aqueous [Sn(C6H4O2)(H2O)2], seesaw, singlet, ligand bound by 2 phenolic O; ligand, in any protonation state: catecholate
functional: ωB97M-V/SMD//B3LYP-D4 with 12 explicit outer waters
combined IAO charge of all outer-sphere H2O molecules: -0.04 e

adsorbed O$_3$ on Rh(211)
functional: RPBE//rev-vdW-DF2
remark: the same calculation in rev-vdW-DF2 missed its lab check; some starts fell apart, so it may be short-lived
energy of adsorption (negative = exothermic): -2.37 eV
E$_f$ (vs. H$_2$O(g), H$_2$(g)): 6.19 eV

single Hf atom on freestanding 1H-phase WSe$_2$ monolayer with two Se vacancies on opposite faces at nearest sites
functional: RPBE on r2SCAN+rVV10 geometries
remark: not checked against measurements; leaving the opening costs more
barrier to cross the sheet from its landing position: 3.28 eV

gas-phase reaction TeBr2 + H2O → TeBr(OH) + HBr
functional: transition-state theory on CCSD(T)//PBE0-D3(BJ)
remark: not checked against measurements; the barrier from the reactants' complex may be much higher
log10(k′/s⁻¹), with k′ the pseudo-first-order rate constant at 100 Pa co-reactant and 200 °C: -5.8
log10(k′/s⁻¹), with k′ the pseudo-first-order rate constant at 100 Pa co-reactant and 300 °C: -4.4
log10(k′/s⁻¹), with k′ the pseudo-first-order rate constant at 100 Pa co-reactant and 400 °C: -3.3

reaction RuCp2* → Ru(Cp)* + (Cp)* on Ru(0001) precovered with 1.3 (Cp) per nm², 1.59 nm² cell
functional: harmonic transition-state theory on RPBE//rev-vdW-DF2
remark: DFT didn't follow the whole path; may be too fast, as any rise to the separated fragments isn't counted
common logarithm of the reaction probability per surface collision from the gas phase at 300 °C, layer blocking not included: -24.5

Cu substituting for Al at the Σ3 (112)[1-10] symmetric tilt grain boundary in RuAl with the CsCl structure, substituting on the most open Al site, one solute atom per 0.87 nm²
functional: r²SCAN
remark: not checked against measurements; the host has moments that may be an artifact; the solute has traded sites with a host atom; the solute relaxes over 1 Å off that site
solute binding energy relative to a substitutional site in bulk RuAl, negative if bound: -1.09 eV

wurtzite AlN with substitutional Hf (8.33% of cations) and substitutional C (8.33% of anions), stress-free, one quasi-random Al44Hf4C4N44 cell, single domain
functional: r2SCAN+rVV10
remark: not checked against measurements
e33: 2.17 C m⁻²
e31: -0.71 C m⁻²
e15: -0.24 C m⁻²
substrate-clamped piezoelectric coefficient (e$_{31}$,f): -1.41 C m⁻²

rhombohedral calcium disilicide [No. 166], randomly distributed Si vacancies, 6.1 per 100 lattice sites, or 9% of the Si sites
functional: PBEsol
typical nearest-neighbour Ca–Ca separation: 3.78 Å
typical distance d(Ca–Si) to the closest Si atom: 2.95 Å
typical nearest-neighbour Si–Si separation: 2.37 Å

MoO2Cl2 adsorbed on bare anatase TiO2(101), coverage 0.86 per nm², intact
functional: r2SCAN+rVV10
remark: not checked against measurements; partly dissociated, with a bond stretched by over 18%
adsorption energy, defined as E(adsorbate/surface) − E(surface) − E(free adsorbate): -1.69 eV

gaseous Ta(vinyl)Cl4⁺, doublet, rearranged, cation of: tetrachloro(vinyl)tantalum
functional: ωB97X-D3(BJ)
energy of zero-point vibrations: 1.322 eV

cubic diamond (carbon), Li$_\text{i}$, charge +1, no free-carrier scattering
functional: PBEsol (partly with r2SCAN force constants) + T-matrix and Boltzmann transport
remark: the same calculation in r2SCAN missed its lab check on dopants that give free carriers; from a small supercell, whose images affect the defect strongly
concentration of defects at which the phonon thermal conductivity at room temperature falls by 10%: 8.4e+18 cm⁻³
concentration of defects at which the phonon thermal conductivity at room temperature falls by 50%: 1.6e+20 cm⁻³

hydroxylated monoclinic HfO2(-111), with 2.3 terminal OH and 2.3 bridging OH per nm², band of the O-H stretch of OH bonded to two Hf (one mode per cell) at the reacting site after the step O-H* + HfBr4 → O-HfBr3* + HBr, 1.3 nm² cell
functional: PBEsol
remark: the product may have lower forms
mean length of the bonds involved in the stretch: 0.974 Å